Computed values

* gas-phase dissociative ionization e⁻ + YCl2(NEt2) → YCl2 + NEt2⁺ (rearranged) + 2 e⁻: CCSD(T)//ωB97X-D3(BJ) (remark: not checked against measurements) thermodynamic threshold (T = 0 K) 9.03 eV